With r²SCAN, we obtain for Pt4Sc3Si4 (No. 71) a net magnetization of 0.00 Bohr magnetons per atom.
With GGA-PBE, we obtain for C15 LaMg2 (Fd-3m) a shear modulus G of 19 GPa and a Young's modulus (Y) of 49 GPa.
Calculations on the (221) surface of YPd (Pm-3m) with r²SCAN yield a surface energy of 1.22 J m⁻².
With GGA-PBE, we obtain for VLiO2 (No. 8) an enthalpy of formation of -2.28 eV/atom.